{"compound": "AlAs₃In₄N₂", "space_group": "R3m", "method": "DFT (PBEsol)", "average DOS within approximately ±0.2 eV of the Fermi level [states/eV per atom]": 0.144}
{"compound": "AuScTe₂", "space_group": "R-3m", "method": "PET-OMat-S (machine-learned potential)", "volume [Å³/atom]": 33.4}
{"compound": "PtTa", "space_group": "Cmcm", "system": "-1.5% biaxial strain in the (010) plane", "method": "DFT-LDA", "average DOS within approximately ±0.2 eV of the Fermi level [states/eV per atom]": 0.875, "average v_F [10⁵ m/s]": 3.704}
{"compound": "Au₆P₃SeTe₂", "space_group": "Cm", "method": "DFT (PBEsol)", "average DOS within approximately ±0.4 eV of the Fermi level [states/eV per atom]": 0.401}
{"compound": "Cu₄InSn", "space_group": "F-43m", "method": "DFT-LDA", "average DOS within approximately ±0.2 eV of the Fermi level [states/eV per atom]": 0.232}
{"compound": "Ca₂FP", "space_group": "Pmmn", "system": "+1% biaxial strain in the (001) plane", "method": "HSE06 hybrid DFT", "maximum first-shell bond length around fluorine [Å]": 2.458, "out-of-plane strain ε_⊥ for the (001) orientation [%]": -0.807}
{"compound": "Ge₂Mg", "space_group": "R-3m", "method": "DFT (PBEsol)", "elastic tensor component C13 [GPa]": 36.92, "elastic tensor component C33 [GPa]": 87.49, "elastic tensor component C44 [GPa]": 23.49, "Poisson's ratio from the Hill-averaged bulk and shear moduli": 0.283, "longitudinal acoustic velocity (polycrystalline average) [km s⁻¹]": 4.548, "S-wave velocity of the polycrystalline material [km s⁻¹]": 2.501}
{"compound": "AuBa₂FO₂", "space_group": "R-3m", "method": "PET-OMAD-S (machine-learned potential)", "lowest zone-center optical phonon frequency (negative if imaginary) [1/cm]": 44.44}
{"compound": "PRuSe", "space_group": "P2₁/c", "system": "+2.25% biaxial strain in the (001) plane", "experiment": "unstrained PRuSe (arsenopyrite type, P21/c): density 7.14 g/cm³ (298 K, X-ray density)", "method": "r2SCAN meta-GGA", "unit cell dimension a [Å]": 6.069, "lattice parameter b [Å]": 6.083, "c [Å]": 5.997, "ρ_calc [g/cm^3]": 6.867, "average nearest-neighbour interatomic distance [Å]": 2.413, "minimum first-shell distance around P [Å]": 2.401}
{"compound": "Cs2SrPbBi2", "space_group": "P-4m2", "method": "r2SCAN meta-GGA", "formation energy from the elements [eV per atom]": -0.66}
{"compound": "Cu₃Ni₂", "space_group": "R-3m", "method": "r2SCAN meta-GGA", "lowest zone-center optical phonon frequency (negative if imaginary) [1/cm]": 75.63}
{"compound": "SrCaBr4", "space_group": "Cmmm", "system": "on the lattice of SrCaCl4", "method": "DFT (PBEsol)", "remark": "without LO-TO splitting", "highest optical phonon frequency at Γ [1/cm]": 274}
{"compound": "Ga₂TiZn", "space_group": "P4/mmm", "method": "DFT (PBEsol)", "product of resistivity and electron mean free path in the ab plane [10⁻¹⁶ Ω m²]": 14.10, "ρλ figure of merit for c-axis transport [10⁻¹⁶ Ω m²]": 13.47}
{"compound": "CMgTa₂", "space_group": "R-3m", "method": "r2SCAN meta-GGA", "product of resistivity and electron mean free path in the ab plane [10⁻¹⁶ Ω m²]": 28.12, "ρλ figure of merit for c-axis transport [10⁻¹⁶ Ω m²]": 27.21}
{"compound": "fluorite-type Al₂Cu", "experiment": "Al2Cu (I4/mcm): formation enthalpy -9.75 kcal/mol (298 K)", "method": "HSE06 hybrid DFT", "remark": "doubtful: it includes the strain energy of another functional's geometry", "formation energy from the elements [eV per atom]": -0.17}
{"compound": "Cs5F4Cl", "space_group": "C2/m", "method": "DFT (PBEsol)", "volume [Å³/atom]": 29.1}
{"compound": "MgCd3S3Se", "space_group": "Pm", "method": "PET-MAD-S 1.6 (machine-learned potential)", "formation energy from the elements [eV per atom]": -1.02}
{"compound": "LiY2C3O9F", "space_group": "P-6m2", "method": "vdW-DF2", "volume [Å³/atom]": 11.1}
{"compound": "Br₃ClH₃I₂Li₂Na", "space_group": "P1", "method": "PBEsol+D3", "remark": "doubtful", "orientationally averaged effective hole mass (harmonic average) [m_e]": 3.609}
{"compound": "ordered Sn₀.₅Si₀.₁₂₅Ge₀.₃₇₅", "space_group": "Pmm2", "system": "+4.5% shear strain between [001] and [100]", "method": "r2SCAN meta-GGA", "remark": "without LO-TO splitting", "highest optical phonon frequency at Γ [1/cm]": 349}
{"compound": "InGeAsS", "space_group": "P3m1", "method": "mBEEF", "calculated energy gap [eV]": 0.97}
{"compound": "AgAl₃Ni₂", "space_group": "Cmmm", "method": "MACE-MPA-0 (machine-learned potential)", "G_VRH [GPa]": 33.74, "isotropic Young's modulus in the Voigt–Reuss–Hill (VRH) scheme [GPa]": 93.49, "Poisson's ratio from the Hill-averaged bulk and shear moduli": 0.386, "longitudinal acoustic velocity (polycrystalline average) [km s⁻¹]": 5.365, "S-wave velocity of the polycrystalline material [km s⁻¹]": 2.316, "Debye temperature from elastic constants [K]": 327.4}
{"compound": "In₂La₅N₂Sc", "space_group": "I4/mmm", "method": "HSE06 hybrid DFT", "volume [Å³/atom]": 25.4}
{"compound": "SrCdS2O8", "space_group": "P-3m1", "method": "r2SCAN+rVV10", "volume [Å³/atom]": 14.3}